Sb2SeTe2 (P2/m), free-standing 2D crystal, 2 monolayers; r²SCAN+D3(BJ); electron affinity 4.5 eV
BeHg4Te5, (010) film, about 9 Å thick (on the ordered crystal's own axes), with Se for the outermost Te; GAM; electron affinity 4.4 eV